compound, case, theory, remark, C 1s XPS binding energy referred to the vacuum level of the surface before adsorption and calibrated to a single measured peak [eV]
α-cristobalite SiO2(101) with 4.9 single silanols per nm², "C atom (in a molecule with no bond to the surface; bonded to 2 H, C and S) of intact adsorbed BuSH, coverage 0.61 per nm²", r2SCAN ΔSCF on r2SCAN+rVV10 geometries, "its lab check passed, but had no case like this", 291.00